1. HCl/Si(100) at a coverage of 6.8 HCl per nm² (starting from the clean p(2×2) buckled-dimer surface), recoil ejection of H from the surface, kick along the outward normal to the H atom, which has 1 H-Si bond to the surface and lies 1.87 Å below the highest atom, 1.18 nm² cell at 0 K, one trajectory after a recoil of 3.861 eV: r2SCAN molecular dynamics out-of-plane kinetic energy of the hydrogen atom at 50.95 fs 0.10 eV